- Fe4SiGe3 (space group Im-3m): RPA@r2SCAN E_mix (ref. FeSi and FeGe, both Pm-3m) 11.79 meV per atom